DFT results

Calculations on Sn on In's site with added H near the interface of amorphous HfO2 on amorphous In2O3 (3.0 Å into the amorphous In2O3 from interface 1) with TASK (remark: one site in one model; a metastable level in HSE06; the glass itself may hold the carrier; includes a wider rearrangement of the stack; the same calculation in HSE06 missed its lab check) yield a defect level (+4/+3) above E<sub>V</sub> of a-In<sub>2</sub>O<sub>3</sub> of 1.41 eV.